crystal & case & method & remark & result \\
\hline
calcium vacancy defect on the (110)-oriented surface of CrB-type CaSi terminated by Ca atoms & bulk-truncated surface, most stable termination & PBEsol & not checked against measurements; uses lower magnetic states in which it wasn't relaxed; this ideal face wouldn't be stable in equilibrium & effective formation energy at 300 °C relative to the stoichiometric bulk crystal 0.13 eV \\
gas-phase reaction Ir(iPr-amd)(cod) + H2 → IrH(cod) + HiPr-amd & cod: 1,5-cyclooctadiene, iPr-amd: N,N'-diisopropylacetamidinato & PBE0-D3(BJ) & not checked against measurements & reaction enthalpy at 298 K 162.0 kJ/mol; ΔS(298 K, 1 bar) for the reaction 100 J/(mol K) \\